Computed values

r²SCAN+rVV10 run on (101)-oriented alpha-cristobalite SiO2 with 4.9 Q3 Si-OH surface sites per nm², band of the rock of CH3 bonded to Si (the highest in wavenumber of 3 such; 3 modes per cell) at the reacting site before the step O-SiMe3* + Al2Me6 → O-Al2Me5* + SiMe4 (earlier: SiMe3(NMe2) binds at O-H and loses NMe2 as HNMe2), in-plane cell area of 1.6 nm² finished: share of the named motion in the band = 70 %
r²SCAN+rVV10 run on H-terminated Si(111) (apart from the reaction site), band of the symmetric Si-Cl stretch of Cl bonded to Si (mixed with the Si-Si stretch of SiH bonded to two Cl and Si; one mode per cell) at the reacting site after the step SiH2Cl2(g) → SiHCl2* + H* (at two neighbouring top atoms (bare Si and bare Si)), in-plane cell area of 1.2 nm² (remark: the product may have lower forms) finished: share of the named motion in the band = 67 %
r²SCAN+rVV10 run on uncovered (0001) face of ruthenium, band of the skeletal bend at N bonded to two C and two Ru (mixed with the skeletal bend at Ru bonded to N and 9 Ru; the 3rd highest in wavenumber of 3 such; one mode per cell) at the reacting site before the step NMe2* → MeN=CH2* + H* (earlier: NMe2 is adsorbed alone), in-plane cell area of 1.0 nm² finished: share of the named motion in the band = 43 %
r²SCAN+rVV10 run on hydroxylated (0001) surface of α-Al2O3 at a bridging OH coverage of 15.3 nm⁻², band of the rock of CH3 bonded to Si (mixed with the bend of OH bonded to two Al; the 2nd highest in wavenumber of 3 such; 2 modes per cell) at the reacting site after the step O-H* + O-SiMe2(NMe2)* → (O)2SiMe2* + HNMe2 (earlier: SiMe2(NMe2)2 binds at O-H and loses NMe2 as HNMe2), in-plane cell area of 1.4 nm² (remark: the product may have lower forms) finished: share of the named motion in the band = 51 %
r²SCAN+rVV10 run on amorphous InGaZnO4 with 6.9 OH per nm², band of the rock of CH3 bonded to Si (the highest in wavenumber of 3 such; 3 modes per cell) at the reacting site after the step O-H* + SiMe3(NMe2) → O-SiMe3* + HNMe2, 1.2 nm² cell (remark: one small patch, and a learned potential made the glass; the product may have lower forms) finished: share of the named motion in the band = 73 %
r²SCAN+rVV10 run on HfO2(001) (monoclinic, hydroxylated, 7.6 bridging OH/nm²), band of the Mo-Cl stretch of Cl bonded to Mo (one mode per cell) at the reacting site before the step O-H* + O-MoO2Cl* → (O)2MoO2* + HCl (earlier: MoO2Cl2 binds at O-H and loses Cl as HCl), in-plane cell area of 1.1 nm² (remark: less sure, as it couples to atoms that were held) finished: share of the named motion in the band = 79 %
r²SCAN+rVV10 run on β-Si3N4(0001) surface terminated with 6.0 NH2 and 6.0 NH per nm², band of the rock of CH3 bonded to C (the higher in wavenumber of 2 such; 2 modes per cell) at the reacting site after the step Ru(dmbd)(CO)3 → Ru(dmbd)(CO)2* + CO (dmbd = 2,3-dimethylbutadiene), in-plane cell area of 1.5 nm² (remark: the product may have lower forms) finished: share of the named motion in the band = 68 %
r²SCAN+rVV10 run on bare Ir(111), band of the bend of IrH bonded to 9 Ir and Si (the higher in wavenumber of 2 such; one mode per cell) at the reacting site before the step SiH2Cl* → SiH2* + Cl* (earlier: SiH2Cl2 dissociates at its bond to Cl), 1.0 nm² cell (remark: one H had left the Si atom beforehand, which the equation doesn't show) finished: share of the named motion in the band = 80 %
r²SCAN+rVV10 run on bare hexagonal La2O3(0001), band of the rock of CH3 bonded to N (mixed with the N-C stretch of CH3 bonded to N; the highest in wavenumber of 4 such; one mode per cell) at the reacting site after the step SiMe3(NMe2) → SiMe3* + NMe2*, 1.2 nm² cell (remark: the product may have lower forms) finished: share of the named motion in the band = 72 %
r²SCAN+rVV10 run on zinc-blende ZnS(110), with one H2S for each top Zn, a third of them split into SH and H, band of the wag of SH2 bonded to Zn (mixed with the rock of SH2 bonded to Zn; the lower in wavenumber of 2 such; 2 modes per cell) at the reacting site before the step S-H* + HfCl4 → S-HfCl3* + HCl, 1.2 nm² cell finished: share of the named motion in the band = 78 %
r²SCAN+rVV10 run on TiN(111), with a full layer of O in the places of the next N, and H on one O in three, band of the rock of CH3 bonded to Si (mixed with the antisymmetric Si-C stretch of CH3 bonded to Si; the 2nd highest in wavenumber of 3 such; 2 modes per cell) at the reacting site after the step O-H* + SiMe3(NMe2) → O-SiMe3* + HNMe2, 0.9 nm² cell (remark: an idealized termination; the product may have lower forms) finished: share of the named motion in the band = 57 %
r²SCAN+rVV10 run on uncovered (0001) face of cobalt, band of the bend of NH bonded to C and two Co (the 3rd highest in wavenumber of 3 such; one mode per cell) at the reacting site after the step aniline → NHPh* + H* (aniline dissociates at a bond to H), in-plane cell area of 0.8 nm² (remark: the product may have lower forms) finished: share of the named motion in the band = 76 %
r²SCAN+rVV10 run on uncovered (111) face of aluminum, band of the skeletal bend at N bonded to two Al and two C (mixed with the symmetric Al-N stretch of N bonded to two Al and two C; one mode per cell) at the reacting site after the step SiMe3* → SiMe2* + Me* (earlier: SiMe3(NMe2) dissociates at its bond to NMe2), in-plane cell area of 1.1 nm² (remark: the product may have lower forms) finished: share of the named motion in the band = 31 %
r²SCAN+rVV10 run on bare Ge(100), with buckled dimers (p(2×2)), band of the antisymmetric deformation of CH3 bonded to N (mixed with the antisymmetric deformation of CH3 bonded to C; scissor of CH2 bonded to C and N; 7 modes per cell) at the reacting site after the step Hf(NEtMe)4 → Hf(NEtMe)3* + NEtMe*, 1.3 nm² cell (remark: the product may have lower forms) finished: share of the named motion in the band = 56 %
r²SCAN+rVV10 run on AlN(10-10) fully covered with Al–OH and N–H groups (one adsorbate per top-layer Al or N), band of the torsion of CH3 bonded to N (mixed with the skeletal bend at Hf bonded to three N and two O; 3 modes per cell) at the reacting site after the step O-H* + Hf(NMe2)4 → O-Hf(NMe2)3* + HNMe2, in-plane cell area of 0.9 nm² (remark: noisy force constants; the product may have lower forms; less sure, as it couples to atoms that were held) finished: share of the named motion in the band = 43 %
r²SCAN+rVV10 run on diamond(111), with one H on each top C atom, band of the skeletal bend at N bonded to two C and Hf (mixed with the skeletal bend at Hf bonded to C and three N; symmetric Hf-N stretch of N bonded to two C and Hf; one mode per cell) at the reacting site after the step C-H* + Hf(NMe2)4 → C-Hf(NMe2)3* + HNMe2, 0.9 nm² cell (remark: the product may have lower forms) finished: share of the named motion in the band = 24 %
r²SCAN+rVV10 run on GaAs(110) fully covered with Ga–OH and As–H groups (one adsorbate per top-layer Ga or As), band of the bend of OH bonded to Ga (mixed with the rock of CH3 bonded to Si; the lower in wavenumber of 2 such; 2 modes per cell) at the reacting site after the step O-H* + SiMe3(NMe2) → O-SiMe3* + HNMe2, in-plane cell area of 1.4 nm² (remark: the product may have lower forms) finished: share of the named motion in the band = 78 %
r²SCAN+rVV10 run on uncovered (111) face of rhodium, band of the skeletal bend at CH bonded to two C and Rh (the 2nd highest in wavenumber of 3 such; 2 modes per cell) at the reacting site after the step RuCp2 → Ru(C5H5)* + C5H5*, in-plane cell area of 1.0 nm² (remark: the product may have lower forms) finished: share of the named motion in the band = 73 %